{"compound": "Ta2NbVN4 (11-20) surface", "space_group": "P-6m2", "system": "4.3-Å-thick slab", "method": "r2SCAN+rVV10", "remark": "doubtful: it includes the strain energy of another functional's geometry", "γ_surf [J m⁻²]": 3.61}
{"compound": "Zr3Al2 (100) surface", "space_group": "P42/mnm", "system": "11.4-Å-thick slab", "method": "PET-OMat-S (machine-learned potential)", "γ_surf [J m⁻²]": 1.78}
{"compound": "Pb2CdSnTe4 (110) surface", "space_group": "P4mm", "system": "6.3-Å-thick slab", "method": "LDA", "remark": "doubtful: it includes the strain energy of another functional's geometry", "γ_surf [J m⁻²]": 0.23}
{"compound": "AuCuF6 (010) surface", "space_group": "P21/c", "system": "11.0-Å-thick slab", "method": "SevenNet-0 (machine-learned potential)", "γ_surf [J m⁻²]": 0.34}
{"compound": "Ge3SiC (010) surface", "space_group": "Cm", "system": "3.7-Å-thick slab", "method": "r2SCAN", "γ_surf [J m⁻²]": 0.78}
{"compound": "TiTaNbRh (110) surface", "space_group": "F-43m", "system": "4.5-Å-thick slab", "method": "r2SCAN", "γ_surf [J m⁻²]": 2.23}
{"compound": "LiCaSn", "space_group": "P-6m2", "system": "(11-20) surface, 7.3 Å film", "method": "mBEEF", "remark": "doubtful: it includes the strain energy of another functional's geometry", "γ_surf [J m⁻²]": 0.78}
{"compound": "AgIn8 (100) surface", "space_group": "I4/mmm", "system": "19.6-Å-thick slab", "method": "PBEsol", "γ_surf [J m⁻²]": 0.49}